DFT results

crystal	space group	theory	calculated band gap [eV]
Ge1 Pt2 Si1 Ti2	R3m	HSE06 hybrid DFT	1.66
Cr1 Pb2	P6_422	DFT (PBEsol)	0.00